DFT results

Mn3Sb2(10-11) surface (#166) (d_slab = 4.5 Å) was studied in vdW-DF-cx+SOC (remark: doubtful), where its work function equals 4.3 eV.

Ti2PBi(11-20) surface (#194) (d_slab = 3.6 Å) was studied in vdW-DF2, where its work function equals 4.7 eV.

Within HSE06, In2Cu3(0001) surface (#164) (d_slab = 21.5 Å) is found to have a work function of 3.9 eV.

ZrScSr2O6(010) surface (#14) (d_slab = 5.8 Å) was studied in HSE06, where its work function equals 6.4 eV.

Within r2SCAN, Cu3Ag7(110) surface (#123) (d_slab = 8.1 Å) is found to have a work function of 4.2 eV.

TcSr2O4(001) surface (#139) (d_slab = 19.2 Å) was studied in r²SCAN+rVV10, where its work function equals 2.0 eV.

Within PBEsol, Ga2PdRhLa(100) surface (#129) (d_slab = 6.5 Å) is found to have a work function of 3.9 eV.

Bi2SnBa2(001) surface (#71) (d_slab = 10.2 Å) was studied in PBEsol, where its work function equals 1.5 eV.

The (101) surface of MoPt5Cu4 (P4/mmm) (5.4 Å film) was studied in AM05, where its work function equals 5.0 eV.

The (10-11) surface of Ag2Cu2In (R-3m) (10.0 Å film) was studied in r2SCAN, where its work function equals 4.0 eV.

The (001) surface of Co2Pd3Ni4 (C2/m) (16.5 Å film) was studied in r2SCAN, where its work function equals 4.8 eV.

Within HSE06, Al2La3Mg(110) surface (#123) (d_slab = 7.9 Å) is found to have a work function of 3.1 eV.

Au3Lu(100) surface (#59) (d_slab = 4.9 Å) was studied in BEEF-vdW, where its work function equals 4.5 eV.

Within BEEF-vdW, a (110) film of Fe2Ge (about 11 Å thick, with Mn for the outermost Fe) is found to have a work function of 4.7 eV.

The (11-20) surface of Ir3Ni (P-6m2) (6.7 Å film) was studied in PBEsol, where its work function equals 5.0 eV.

The (010) surface of Hf3Pt2PdZnIn2 (Amm2) (19.3 Å film) was studied in vdW-DF-cx, where its work function equals 4.1 eV.